DFT results

With rigid-ion Morse (force field), we obtain for Zn₂MgO₃ (P3̄m1) a volume per atom of 9 Å3/atom.
Calculations on RuSnSr₂O₆ (I4/m) with vdW-DF yield a volume per atom of 14 Å3/atom.
With DFT (PBE), we obtain for AuNiMn₂Sb₂ (R3m) (+1% biaxial strain in the (0001) plane) a volume per atom of 20 Å3/atom.
With PBE+D3(BJ), we obtain for SnPtSe4 (P2/m) (at 6 GPa) a volume per atom of 20 Å3/atom.